VPS4 (P-1) was studied in HSE, where its theoretical band-gap energy equals 2.37 eV.